Calculated properties

formula  system  method  remark  separation between the W under attack and the departing O [Å]  internuclear distance r between the attacked tungsten and the chlorine of the attacking molecule [Å]  d(Cl_molecule–H_transferred) [Å]  separation between the departing oxygen and the hydrogen being transferred [Å]
WO₃ (amorphous)  reaction W-O + HCl → W-Cl + H-O of one molecule with one W-O bond, at one 1.69 Å bond picked as typical, with the attacked W bonded to 5 O, and the leaving O to 1 W, with the molecule beside it, before it reacts  r2SCAN+rVV10  a learned potential made the glass; its cells are open ones, with large voids  1.69  4.25  1.29  4.33